DFT results

oxygen vacancy with incorporated nitrogen near the interface between amorphous Al2O3 and the amorphous InGaZn4O7 beneath it, z = 0.7 Å into amorphous Al2O3, with z = 0 at interface 1 | DFT-HSE06 (remark: one site in one model; includes a wider rearrangement of the stack; a lower structure may be missing; not checked against measurements) | ΔE_pass relative to N2 molecules, EF at mid-gap of a-InGaZn4O7 (negative = exothermic): 3.23 eV | passivation energy relative to NH3 less 3/2 H2, EF at midgap of amorphous InGaZn4O7 (negative if exothermic): 4.34 eV